First-principles data

| formula | symmetry | system | functional | remark | formation energy [eV/atom] | measured |
|---|---|---|---|---|---|---|
| Mg₂Y | #194 | - | WC | - | 0.03 | - |
| InSb | P4/mmm | - | DFT (PBEsol) | - | 0.07 | InSb (cubic, F-43m): formation enthalpy = -30.5 kJ/mol (298 K) |
| Na₃AsSe₃ | #198 | - | PET-OMAD-S (machine-learned potential) | - | -0.78 | - |
| InScO₃ | #194 | - | PW91 | - | -2.58 | - |
| WMoS2Se2 | - | sheet | PET-MAD-S 1.6 (machine-learned potential) | - | -0.82 | - |
| LiMg₇ | #187 | - | DFT (PBE) | doubtful: it includes the strain energy of another functional's geometry | -0.01 | - |
| Ba₃ZrSn₂O₉ | #123 | - | r2SCAN+rVV10 | doubtful: it includes the strain energy of another functional's geometry | -2.99 | - |
| As2TaNbO8 | Pm | - | DFT (PBEsol) | - | -1.97 | - |